Simulation summary

Q: What does PBEsol give for Sr3ScCrO6 (space group R-3c) (remark: not the ground state)?
A: The Hill shear modulus is 73.46 GPa, the Young's modulus E in the Hill approximation is 183.8 GPa, the stiffness matrix element C11 is 213.6 GPa, the stiffness matrix element C12 is 79.25 GPa and the stiffness matrix element C13 is 55.76 GPa.

Q: What does PBEsol give for CsLaTe2 (space group R3m)?
A: The Hill shear modulus is 13.19 GPa, the Young's modulus E in the Hill approximation is 33.84 GPa, the stiffness matrix element C11 is 41.86 GPa, the stiffness matrix element C12 is 17.56 GPa and the stiffness matrix element C13 is 17.06 GPa.